{"formula": "Ag3 O4 Sb1", "sg": "P-43n, cubic", "case": "-2% uniaxial strain along [110]", "xc": "optB88-vdW", "density of states within about 0.4 eV of the Fermi level [states/eV per atom]": 0.413}
{"formula": "aluminum diboride", "sg": "P6/mmm, hexagonal", "xc": "r²SCAN-L", "density of states within about 0.4 eV of the Fermi level [states/eV per atom]": 0.122}
{"formula": "Ta3Ir6CuAu2", "sg": "Immm", "xc": "r²SCAN", "density of states within about 0.4 eV of the Fermi level [states/eV per atom]": 0.552, "highest zone-centre vibration of the computed cell [cm⁻¹]": 200.3, "energy of mixing from TaIr2Cu and TaIr2Au in the I4/mmm structure [meV/atom]": 0.153}
{"formula": "titanium monotelluride", "sg": "Pnma, orthorhombic", "case": "on the lattice of ZrTe", "xc": "PBEsol+SOC", "density of states within about 0.4 eV of the Fermi level [states/eV per atom]": 0.868}